Compound & Space group & lab value & Theory & Remark & Incompressibility [GPa] \\
\hline
tetragonal AuCu$_3$Zn$_4$ & P4/mmm, tetragonal & - & PBEsol & - & 138 \\
tetragonal Ag$_2$HgTe$_4$Zr & I-42m, tetragonal & - & PBEsol & - & 46 \\
monoclinic Cu$_2$LiS$_3$SeV & Cm, monoclinic & - & PBEsol & - & 28 \\
trigonal C$_6$MoSi$_4$Ta & P3m1, trigonal & - & PBEsol & - & 219 \\
hexagonal Al$_3$Ti$_4$ & P6/mmm, hexagonal & - & MACE-MPA-0 (machine-learned potential) & - & 123 \\
orthorhombic Rh$_2$Sc$_2$Zn & Immm, orthorhombic & - & MACE-MPA-0 (machine-learned potential) & - & 106 \\
tetragonal MnPZn & P4/nmm, tetragonal & - & PBEsol & doubtful: it relaxed to a cell whose proportions differ from the given one's by over 8% & 159 \\
V3MoN4 & P-6m2 & - & HSE06 & - & 386 \\
Zr2Ti2PbAs & I4mm & - & MACE-MPA-0 (machine-learned potential) & - & 124 \\
orthorhombic AlAuCuGa & Cmme, orthorhombic & - & PET-OMat-S (machine-learned potential) & - & 85 \\
orthorhombic CaHgP$_2$Sr & Cmc2$_1$, orthorhombic & - & PBEsol & - & 52 \\
tetragonal Ag$_2$CaIn & P4/mmm, tetragonal & - & PET-OMAD-S (machine-learned potential) & - & 56 \\
monoclinic BCuS$_2$ & P2$_1$, monoclinic & - & PBEsol & - & 73 \\
tetragonal CuHfIr$_2$ & P4/mmm, tetragonal & - & LDA & - & 267 \\
Ca6SeS5 & C2/m & - & PBEsol & - & 60 \\
monoclinic Ca$_2$GaLi$_3$ & Cm, monoclinic & - & PET-OMat-S (machine-learned potential) & - & 22 \\
Hf2RuRh & Fm-3m & - & PET-OMAD-S (machine-learned potential) & - & 188 \\
tetragonal Cl$_6$Rb$_2$Te & I4/m, tetragonal & - & SevenNet-l3i5 (machine-learned potential) & - & 8 \\
orthorhombic As$_2$KMg$_3$PZn & Pmm2, orthorhombic & - & PBEsol & - & 31 \\
triclinic BiIn$_4$S$_4$Sb$_3$ & P1, triclinic & - & rVV10 & - & 19 \\
trigonal AsIn$_6$Sb$_5$ & P3m1, trigonal & - & PBEsol & - & 44 \\
MgF2 & Pa-3 & bulk modulus = 123 GPa (PdF2 type) & r²SCAN & - & 120 \\
PbGeO4 & P21/c & - & BEEF-vdW & - & 152 \\
tetragonal Ni$_6$SnV & P4/mmm, tetragonal & - & PBEsol & - & 211 \\